Calculated properties

- tetragonal P42/nmc Hf₀.₅Zr₀.₅O₂ with Si substituting 6.25% of the cations, epitaxially strained to the (001) plane of the polar phase at +1% biaxial strain, in its own lowest-energy orientation, single Hf₁₅Zr₁₅Si₂O₆₄ SQS: r2SCAN+rVV10 (remark: the tetragonal cell is distorted, and is tetragonal only on average) effective CN of Si 4.0, mean bond length of silicon atoms 1.670 Å, effective CN of Hf 6.1, mean bond length of hafnium atoms 2.112 Å, effective CN of Zr 6.4, mean bond length of zirconium atoms 2.142 Å
- oxidation of SiH₃–GeH₃ (SiGe model cluster) at the Si–Ge bond by CH3COOOH(aq), etchant conc. 1 M, single-step oxidation, 3 added explicit H₂O: ωB97M-V/SMD//B3LYP-D4 (remark: this method missed its lab check; ωB97M-V's barriers for Ge and SiGe are far above those from measured etch rates) free energy of activation ΔG_act (25 °C, max. rise from reactants or any prior minimum) 114.9 kJ/mol, log10(k_Eyring/s⁻¹) per bond at 25 °C with 1 mol/L etchant -7.3, dilute-limit log k at 25 °C (k = second-order Eyring rate constant per bond in M⁻¹ s⁻¹) -7.3
- nitrided SiO2 on the polar faces of 4H-SiC, Si atom (bonded to 1 O at 1.62 Å, 2 N at 1.75 to 1.76 Å and 1 Si at 2.32 Å; 1.4 Å from the defect's centre; 2.0 Å into the amorphous SiO2 from the interface at the Si face (0001) of 4H-SiC) at an O vacancy (charge 0; 3.0 Å into the amorphous SiO2 from the interface at the Si face (0001) of 4H-SiC) in a stack: PBEsol ΔSCF on HSE06 geometries (remark: atoms' shifts narrowly missed their lab check; one small model of the interface; the frozen core made Si's shifts 12% too large in test molecules) Si 2p binding energy shift with respect to the same atom without the defect -0.82 eV, contribution of initial-state effects to the silicon 2p XPS shift compared with the same atom without the defect -0.48 eV, Si 2p ΔBE, final-state part (with defect minus without, same atom) -0.34 eV
- gaseous W(vinyl)Cl5⁻, doublet, anion of: pentachloro(vinyl)tungsten: ωB97X-D3(BJ) ZPVE 1.308 eV